{"compound": "bare (101̄0) face of hexagonal wurtzite ZnO", "system": "reaction Zn* + HCOOH(g) → Zn(HCOO)* + H* (on O) at a top Zn atom (originally bonded to 3 O), 1.34 nm² cell", "method": "ωB97M-V//r2SCAN+rVV10", "remark": "not checked against measurements", "reaction energy ΔE for taking up the ligand [eV]": -2.41}
{"compound": "LaF3(0001)", "system": "reaction La* + 3 F* + CH3CN(g) → La vacancy + LaF3(CH3CN)(g) at a top La atom (originally bonded to 9 F), 1.33 nm² cell", "method": "HSE06-D3(BJ)//r2SCAN+rVV10", "remark": "not checked against measurements", "overall energy of reaction per atom etched [eV]": 4.96}
{"compound": "reaction Ti(cyclo[CCHCHCHCHCH])(C6H6)* → Ti(C6H6)* + cyclo[CCHCHCHCHCH]* on Si-terminated C49-TiSi2(021) (axes a < c < b)", "method": "rev-vdW-DF2", "remark": "this method puts whole depositions too far uphill", "reaction energy with each species adsorbed separately [eV]": -1.10}
{"compound": "monoclinic hafnium oxide", "system": "Li_Hf, charge -3, atom: O with 2 Hf at 1.96 to 2.03 Å and 1 Li at 2.01 Å, 2.0 Å from the defect", "method": "r2SCAN ΔSCF", "remark": "such values missed their lab check", "O 1s BE shift referenced to the same crystallographic site in the pristine host [eV]": -1.37, "O 1s binding energy minus its site-averaged value in the defect-free lattice [eV]": -1.61, "initial-state O 1s binding-energy shift with respect to the corresponding site in the pristine crystal [eV]": -1.34, "final-state relaxation contribution to the O 1s BE shift from the perfect-lattice value at the same site [eV]": -0.03}
{"compound": "GaCl₃ adsorbed on the amorphous InGaZnO₄ surface carrying 6.9 OH per square nanometre", "system": "coverage 0.86 per nm², reacted: split into GaCl2 (on O) and Cl (on Zn), 1 Ga-Cl bond opened", "method": "ωB97M-V//r2SCAN+rVV10", "remark": "not checked against measurements; one small patch, and a learned potential made the glass; counts from the monomer, though the vapour can be largely dimers; the surface is metastable, as it has a lower form; other products may be lower", "adsorption energy of the reacted state relative to the gas-phase molecule (negative if exothermic) [eV]": -2.62}
{"compound": "alpha-alumina", "system": "Na_Al, in its lowest form at each charge", "method": "HSE06", "remark": "the supercell may bias an open shell's anisotropy; not checked against measurements", "change in defect formation energy at -1.5% volumetric strain under hydrostatic deformation, charge state 0 [meV]": 232, "change in defect formation energy at +1.5% volumetric strain under hydrostatic deformation, charge state 0 [meV]": -235, "change in defect formation energy at -2% biaxial strain in the (001) plane for charge state 0 [meV]": 391, "change in defect formation energy at +2% biaxial strain in the (001) plane for charge state 0 [meV]": -456, "formation energy at -1% strain under [100] uniaxial stress relative to the unstrained crystal, charge state 0, energetically most favourable orientation [meV]": 41, "formation energy at +1% strain under [100] uniaxial stress relative to the unstrained crystal, charge state 0, energetically most favourable orientation [meV]": -98}
{"compound": "gas-phase dissociative electron attachment e⁻ + MoMeCl5 → MoCl5 + CH3⁻", "method": "ωB97M-V//ωB97X-D3(BJ)", "remark": "not checked against measurements", "thermochemical threshold Eth(0 K) [eV]": 0.27}
{"compound": "atomic Cl adsorbed on the clean RuAl(110) surface", "system": "coverage 1.00 per nm²", "method": "vdW-DF2", "remark": "the same calculation in r2SCAN+rVV10 missed its lab check", "adsorption energy (negative if bound) [eV]": -3.15, "Ead referenced to 0.5 Cl₂ [eV]": -2.01}